formula, space group, theory, remark, formation energy [eV/atom]
Re2MoS5Te, P3m1, HSE06+D3(BJ), doubtful: it includes the strain energy of another functional's geometry, -0.47
HfZrRu2Sb2, P-4m2, DFT (r2SCAN), -, -0.64